Calculated properties

| crystal | space group | system | method | remark | result |
|---|---|---|---|---|---|
| wurtzite AlN | P63mc | W on Al's site, net spin 1 μB at charge +2 and 2 μB at charge +1 | DD-r2SCAN | such values missed their lab check | 0 K emission peak width (FWHM) for capture of a CBM electron by the +2 charge state 0.55 eV; PL FWHM (0 K, hole capture, initial charge +1) 0.53 eV |
| amorphous HfO₂ with 6.7×10¹⁴ OH/cm² | - | reaction O-H* + O-HfCl3* → (O)2HfCl2* + HCl (later ligand exchange; following O-H* + HfCl4 → O-HfCl3* + HCl; the grafted Hf is bonded to one O and one OH of the surface), 1.19 nm² slab cell | r2SCAN+rVV10 | this method missed its lab check on barriers; a higher saddle may lie on the way; may be largely strain; one patch of a glass that a learned potential made | barrier height 0.96 eV; reverse activation energy from the adsorbed products 0.23 eV; overall reaction barrier, maximum energy rise from any state to a subsequent state, including product desorption 1.18 eV |
| am-Ga₂O₃ | - | O atom (bonded to 3 Ga; to 4 Ga without the defect; 2.51 Å from the defect) at interstitial H (charge -1; as a hydroxyl; nearest metals Ga at 2.4 Å, Ga at 2.5 Å, Ga at 2.7 Å, Ga at 2.9 Å and Ga at 3.2 Å) | r2SCAN | such values missed their lab check; a learned potential made the glass; metals trap two of the electrons; includes a lasting rearrangement of the glass | ¹⁷O quadrupolar coupling constant C_Q 5.60 MHz; ηQ 0.48 |
| non-crystalline InGaZnO₄ formed by cooling at 3 kelvin per picosecond | - | Zn atom (bonded to 4 O at 1.87 to 2.06 Å), quenched sample no. 6, free of defects | r2SCAN with semicore states | such values missed their lab check; a learned potential made the glass | nuclear quadrupole coupling constant C_Q of ⁶⁷Zn 21.5 MHz |